First-principles data

Crystal & Case & Functional & Remark & Result \\
\hline
InGaZnO4 in a low-density amorphous state at 4.75 g/cm³ & In atom (neighbours O at 2.05, 2.11, 2.12, 2.16 and 2.23 Å; nearest metal In at 3.28 Å; 4.94 Å from the defect) at an O vacancy (charge +1; the missing O was bonded to 1 In and 2 Zn; nearest metals In at 1.9 Å, Zn at 2.4 Å, Zn at 2.7 Å, Ga at 3.2 Å and Ga at 3.4 Å) & HSE06 on r²SCAN geometries & a learned potential made the glass; this form is never the stable one in HSE06 & net s spin on the atom (in its PAW sphere) 0.006 electrons; net p spin on the atom (in its PAW sphere) 0.000 electrons; net d spin on the atom (in its PAW sphere) 0.000 electrons \\
amorphous oxide with a metal composition of In:Ga:Zn = 1:2:1 & In atom (neighbours O at 2.07, 2.11, 2.13, 2.16 and 2.20 Å; nearest metal Zn at 2.97 Å; 4.69 Å from the defect) at an O vacancy (charge +1; the missing O was bonded to 2 Ga and 1 Zn; nearest metals Zn at 1.8 Å, Ga at 1.8 Å, Ga at 2.9 Å, Ga at 3.2 Å and Ga at 3.2 Å) & LAK on r²SCAN geometries & a learned potential made the glass; this form is never the stable one in HSE06 & net s spin on the atom (in its PAW sphere) 0.002 electrons; net p spin on the atom (in its PAW sphere) 0.002 electrons; net d spin on the atom (in its PAW sphere) 0.001 electrons \\
amorphous oxide with a metal composition of In:Ga:Zn = 1:3:6 & Zn atom (neighbours O at 1.91, 1.94 and 2.08 Å; nearest metal Zn at 3.00 Å; 1.86 Å from the defect) at an O vacancy (charge +1; the missing O was bonded to 1 In, 1 Ga and 2 Zn; nearest metals Zn at 1.8 Å, Zn at 1.9 Å, Ga at 2.3 Å, In at 2.5 Å and Zn at 2.8 Å) & HSE06 on r²SCAN geometries & a learned potential made the glass; this form is never the stable one in HSE06 & net s spin on the atom (in its PAW sphere) 0.056 electrons; net p spin on the atom (in its PAW sphere) 0.050 electrons; net d spin on the atom (in its PAW sphere) 0.004 electrons \\
amorphous gallium-zinc oxide (1:1 Ga:Zn) & Ga atom (neighbours O at 1.83, 1.83, 1.90 and 1.90 Å; nearest metal Zn at 3.07 Å; 7.18 Å from the defect) at an O vacancy holding one H (charge 0; as H on metal; the missing O was bonded to 1 Ga and 3 Zn; nearest metals Zn at 2.0 Å, Zn at 2.0 Å, Ga at 2.0 Å, Zn at 2.1 Å and Zn at 3.6 Å) & r2SCAN & a learned potential made the glass; this form is never the stable one in HSE06 & net s spin on the atom (in its PAW sphere) 0.005 electrons; net p spin on the atom (in its PAW sphere) 0.005 electrons; net d spin on the atom (in its PAW sphere) 0.001 electrons \\
amorphous In-Ga-Zn oxide (In:Ga:Zn = 3:1:2) & O atom (neighbours Zn at 1.87 Å (which has 3 O), Zn at 1.97 Å (4 O), In at 2.14 Å (6 O); 3.0 Å from the defect) at an O vacancy (charge +1; the missing O was bonded to 1 In, 1 Ga and 2 Zn; nearest metals Ga at 2.0 Å, Zn at 2.1 Å, Zn at 2.3 Å, In at 2.6 Å and Ga at 3.3 Å) & LAK on r²SCAN geometries & a learned potential made the glass; this form is never the stable one in HSE06 & net s spin on the atom (in its PAW sphere) 0.002 electrons; net p spin on the atom (in its PAW sphere) 0.031 electrons \\